| Compound | Symmetry | Theory | ΔHf [eV/atom] |
|---|---|---|---|
| AuSn2Bi | R3m | r2SCAN | 0.03 |
| trigonal Cs2CaCdI6 | P-3m1 | PET-OMat-S (machine-learned potential) | -1.43 |